Computed values

When CsNaPH (11-20) in P3m1, No. 156 (5.1 Å film) is calculated with DFT (PBEsol), the calculated VBM–CBM gap is 0.4 eV.

When ordered Ta0.75Nb0.25O2F in Pmm2, No. 25 is calculated with SevenNet-0 (machine-learned potential), the enthalpy of formation is -2.9 eV/atom.

When SrAgP (11-20) in P63/mmc, No. 194 (6.5 Å film) is calculated with r2SCAN meta-GGA, the surface formation energy is 1.0 J/m^2.

When Sr2Ag2PBi (11-20) in P3m1, No. 156 (9.3 Å film) is calculated with HSE06 hybrid DFT, the calculated minimum vertical band gap is 1.121 eV.